Calculated properties

* the reaction TaI5* → TaI4* + I* on Si-terminated TaSi2(10-12) precovered with 13.8 H per nm², 1.53 nm² cell: rev-vdW-DF2 (remark: the surface itself rearranges; the layer rearranges into a higher form than its reference, and a lower one may exist) Ta-I distance in the transition state (breaking bond) 3.81 Å, magnitude of the transition state's imaginary frequency (rigid slab) 28 cm-1, net Bader charge on the adsorbate in the transition state -0.25 e, zero-point correction to the forward barrier 0.00 eV